First-principles data

Hartree-Fock predicts that CaO5V2 in Pmmn (remark: not the ground state) has a largest atomic spin magnetic moment of 1.090 μ_B.

r2SCAN meta-GGA predicts that a substitutional Si impurity at the Al site (SiAl) (site 1 of 4) in Al4Cu5Ni in P3m1 (25% Si substitution) has an average DOS within approximately ±0.4 eV of the Fermi level of 0.402 states/eV per atom and a near-EF spin polarization of -23.22 %.

DFT (PBEsol) predicts that a (100)-oriented surface of GeTeU in I4/mmm (4.1-Å-thick slab) has an average DOS within approximately ±0.2 eV of the Fermi level of 2.589 states/eV per atom, a near-EF spin polarization of 80.15 % and a largest atomic spin magnetic moment of 1.915 μ_B.

DFT-LDA predicts that AgCa2NRh in P4/mmm has a stiffness matrix element C33 of 377.7 GPa, a stiffness matrix element C44 of 36.80 GPa, a Poisson's ratio (Voigt–Reuss–Hill average) of 0.282, a polycrystalline longitudinal elastic wave velocity vl of 5.323 km/s, a transverse wave speed cT in a polycrystalline solid of 2.934 km/s and a Debye temperature (elastic) of 372.4 K.

HSE06 hybrid DFT predicts that I4In2RbTl in P2/m has a calculated largest spacing between adjacent energy levels near the Fermi level of 2.572 eV and a calculated HOMO-LUMO gap of 2.572 eV.

DFT (PBEsol) predicts that Br4Cl2CsInPb in C2 has a mean atomic volume of 39.1 A^3/atom.

r2SCAN+D3(BJ) gives a neutral Te interstitial in TeSe2 in C2 (24-atom cell, Te-rich) a ΔEf of 1.84 eV.

r2SCAN meta-GGA predicts that Mg4PdPtH8 in Cmmm has a mass density of 5.383 g/cm3, an average nearest-neighbor distance ⟨dNN⟩ of 1.830 Å, an a-axis length of 4.427 Å, a unit cell dimension b of 12.79 Å, a length of lattice vector c of 4.432 Å and an avg. distance from Pd to its 2 NNs of 1.619 Å.